Simulation summary

DFT (r2SCAN) gives ZrV₂H₃ (R3m) (remark: the magnetic order is undecided) a net moment of 0.00 μB per atom.

hybrid DFT (HSE06) gives AuScO₂ (R3̄m) an electronic permittivity of 5.88, a lowest optical vibration at Γ of 117 cm⁻¹ and a highest vibration at Γ, with the longitudinal shift of 715 cm⁻¹.

r2SCAN, from the optical spectrum gives CaMgPd (Pnma) a plasma energy of the free electrons of 4.56 eV.

r2SCAN+rVV10 gives tetragonal RbCrF₃ perovskite (I4/mcm) a mean electron mass of 2.84 electron masses.

DFT (r2SCAN) predicts that LaZnPO (R3̄m) has a net moment of 0.00 μB per atom.

DFT (r2SCAN) predicts that Cs₄Pd₇H₄ (P3̄m1) has a net moment of 0.00 μB per atom.

r2SCAN+rVV10 predicts that Y₃IrI₃ (P2₁/m) has a density of 6.26 g/cm³, an energy above competing phases of -19 meV/atom, a cohesive energy of 4.88 eV/atom and a states at Fermi level of 0.40 per eV per atom.

r2SCAN, from the Fermi surface predicts that NaHf₃N₄ (R3̄m) has a mean plasma frequency of 3.38 eV.